DFT (r2SCAN) run on Pt2IrW [I-4m2, #119], (112)-oriented surface finished: specific surface energy = 2.21 J/m²
DFT (r2SCAN) run on V4AgS8 [Cm, #8] finished: calculated VBM–CBM gap = 0.00 eV
hybrid DFT (HSE06) run on GaBiO4 [Cmmm, #65] finished: calculated VBM–CBM gap = 0.85 eV
HSE06 (on a learned potential's structures, which DFT didn't relax again where its forces were small, with any size correction from that potential's own relaxations, and in HSE06's lattice) run on LiNbO3-type lead nickelate, ion: O, by: vacancy, charge: 0, directions: 3 (remark: here with no correction for the supercell's size) finished: migration barrier for O by vacancies in a neutral cell in all three directions, by HSE06 = 1.72 eV
r2SCAN+rVV10 run on HgAs2O6 [P-31m, #162], (10-11)-oriented surface finished: specific surface energy = 0.98 J/m²
hybrid DFT (HSE06) run on ordered Ba0.75Ca0.25S [Cmmm, #65] finished: calculated VBM–CBM gap = 3.03 eV
DFT (r2SCAN) run on Hf3N [P6322] finished: modulus of elasticity in shear = 86 GPa, elastic modulus (E) = 219 GPa
hybrid DFT (HSE06) run on AlZnMgNaTe4 [I-4, #82] finished: calculated smallest direct gap = 2.56 eV, calculated electronic band gap E_g with SOC included = 2.29 eV
r2SCAN+D4 run on Y2BiO2 [I4/mmm] finished: E_form = -2.98 eV/atom
DFT (r2SCAN) run on Bi3RhMg4Rb4 [C2/m, #12] finished: density = 4.73 g/cm3, E_hull (compound itself excluded from the hull) = 165 meV/atom, cohesive energy per atom = 2.24 eV/atom
r2SCAN+rVV10 run on La2SiO4Se [Pbcm, #57] finished: magnetization M = 0.00 μ_B/atom
DFT (r2SCAN) run on W8Sr16O39S [P1, #1] finished: calculated electronic band gap E_g with SOC included = 3.07 eV
DFT (r2SCAN) run on ThScN2 [R-3m, #166] finished: density = 8.80 g/cm3, cohesive energy per atom = 6.68 eV/atom, Fermi-level density of states = 0.272 per eV per atom
DFT (r2SCAN) run on Ni6Ge3Sb [Amm2, #38] finished: modulus of elasticity in shear = 65 GPa, elastic modulus (E) = 171 GPa
HSEsol run on Al6Mg9Na8SiP16 [P1, #1] finished: E_hull (compound itself excluded from the hull) = -20 meV/atom
DFT (r2SCAN) run on GaBeTi [P6_3/mmc, #194] finished: calculated VBM–CBM gap = 0.00 eV